compound; symmetry; theory; remark; result
calcium magnesium zinc nitride (Ca2MgZnN); P4/mmm; DFT-r2SCAN; -; cell volume per atom 20.4 Å^3/atom
Pb3Be2S5; C2/m; DFT-r2SCAN; doubtful; directionally averaged hole effective mass (harmonic mean) 2.824 m0